Computed values

Calculations on ZnO grown in a hydrogen ambient (10^0 bar, 1300 °C, anion share 1) with Li at a doping level of 10^19 cm⁻³ and given a post-growth anneal at 800 °C with VASP (PBEsol) (remark: hydrogen from H2 or its compound with the anion, whichever gives it the lower chemical potential) yield a Fermi level at 300 K of 0.130 eV, an acceptor level measured from the valence-band edge of 0.234 eV, a log10 of the compensating charge density in cm⁻³ of 13.31, a log10 dopant solubility [cm^-3] of 21.48 and a dopant supersaturation of -1.29 eV.